When Ni₂O₆RuSc in No. 146 is calculated with r2SCAN+U, the volume is 10.5 Å³/atom. When Ruddlesden–Popper La₂Li₂O₁₀Ti₃ is calculated with DFT-HSE06, the calculated least direct gap is 3.77 eV. Experiment gives it a band gap of 3.64 eV (powder). We ran DFT-r2SCAN on CsInF3 in Fm-3m and found that its density is 4.88 g/cm³, its energy above competing phases is 43 meV/atom and its cohesive energy is 3.87 eV/atom. We ran a study of an altermagnet's splitting in HSE06 (with r2SCAN+U's k-mesh correction) on Br₃Cl₃FeMn₂ in No. 31 (remark: from a coarse k-mesh) and found that its mean altermagnetic splitting in HSE06 is 0.062 eV. When O₇Sc₂SrY₂ in No. 139 is calculated with DFT-r2SCAN, the volume is 13.5 Å³/atom. When Ca₄Li₂OSi₂ in No. 139 is calculated with DFT-r2SCAN, the energy of formation is -1.08 eV/atom. When As₃Be₆P in No. 137 is calculated with diffusion Monte Carlo on cohesion (with LDA's fixed nodes), the cohesive energy by diffusion Monte Carlo is 3.40 eV per atom. We ran DFT-r2SCAN on NaP₂ScSe₆ in No. 146 and found that its density is 3.74 g/cm³, its energy above competing phases is -58 meV/atom and its cohesive energy is 3.55 eV/atom. When FeMnO₃ in No. 9 is calculated with DFT-HSE06, the largest atomic moment is 3.91 μB and the magnetisation is 0.00 T. When BiFeO₄ in No. 18 is calculated with r2SCAN+U, the volume is 11.9 Å³/atom. When LaPPt in No. 109 is calculated with DFT-PBE, the calculated band gap is 0.00 eV. When NaVF3 in R3c is calculated with r2SCAN+U, the largest altermagnetic splitting is 0.01 eV and the lead of the best altermagnetic order over the best other is 1.5 meV per magnetic atom. When FeO(OH) (iron(III) oxyhydroxide) in No. 8 is calculated with r2SCAN+U, the largest atomic moment is 3.93 μB, the magnetisation is 0.00 T and the lead of parallel spins over the best other order is -159 meV per magnetic atom. Experimentally, FeO(OH) (α (goethite), Pnma) has an ordered moment of 4 μB (for Fe). Experimentally, FeO(OH) (goethite, Pnma) has a saturation magnetisation of 0.0025 T (weak moment from uncompensated spins at vacancies). We ran DFT-r2SCAN on N₄PU₃ in No. 166 and found that its energy given off in reacting with ice is 1.22 eV per molecule. When ClF₄LaTl₂ in No. 123 is calculated with r2SCANh, the calculated least direct gap is 4.06 eV, the density is 6.56 g/cm³ and the energy above competing phases is 18 meV/atom. When Si₂H₆Te (disilyl telluride) in No. 2 is calculated with r2SCAN+D4, the energy of formation is -0.01 eV/atom. When Cs₂Sn₄Sr in No. 12 is calculated with DFT-HSE06, the calculated band gap is 1.21 eV. When W2Re3Co3B4 in Pm (no spin) is calculated with DFT-r2SCAN, the volume is 10.5 Å³/atom. When Ho2O2BrCl in Pmma is calculated with DFT-PBE, the density is 6.01 g/cm³ and the energy above competing phases is 27 meV/atom. When F₇InNa₂Ni in No. 74 is calculated with DFT-r2SCAN, the net moment is 0.00 μB/atom. As measured, it has a saturation moment per atom of 0.00245 μB (spontaneous moment, extrapolated to 0 K, magnetisation). When Ba₂O₆ReTi in No. 225 is calculated with DFT-HSE06, the calculated band gap is 0.88 eV. When C15 Co₂Hf (double counting: fixed, kelvin: 600) is calculated with PBEsol+DMFT at 600 K with a fixed double counting, the magnetic ions' share of the states at the poorer edge of the gap by DMFT, taken as 0 if there is no gap or a wide band sets it is 0.0 %. We ran r2SCAN+rVV10 on (H3O)K3(HSO4)4 in P1 and found that its density is 2.39 g/cm³ and its energy above competing phases is 11 meV/atom. We ran DFT-PBE on Rb2TlCrSe3 in Ama2 and found that its energy of formation is -0.74 eV/atom. We ran DFT-PBE on NNb₂Te₂ in No. 166 and found that its calculated band gap is 0.00 eV. When AsBa₂F in No. 59 is calculated with the RPA on formation and cohesion (on PBEsol's orbitals) (remark: from grey As), the formation energy by the RPA is -2.28 eV per atom. We ran PBEsol+DMFT at 600 K with no U on the anions, paramagnetic on FeKO₃ in No. 227 (double counting: following, kelvin: 600) and found that its paramagnet's gap by DMFT is 0.5 eV, its paramagnet's largest lasting local moment along one axis by DMFT is 2.6 μB and its largest instantaneous local moment along one axis by DMFT is 2.91 μB. When B₂C₂GeNi₃O₁₂ in No. 148 is calculated with DFT-r2SCAN, the density is 4.62 g/cm³, the energy above competing phases is 3 meV/atom and the cohesive energy is 5.72 eV/atom. When Ni₂PbY₂ in No. 65 is calculated with DFT-r2SCAN, the calculated band gap is 0.00 eV. When MoO₄P in No. 63 is calculated with DFT-HSE06, the largest atomic moment is 1.69 μB, the magnetisation is 0.00 T and the lead of parallel spins over the best other order is -65 meV per magnetic atom. We ran DFT-r2SCAN on Be₅Ga₂Te₈ in No. 119 and found that its volume is 25.5 Å³/atom. We ran DFT-r2SCAN on LiMgNiH6 in F-43m and found that its energy above competing phases is 42 meV/atom.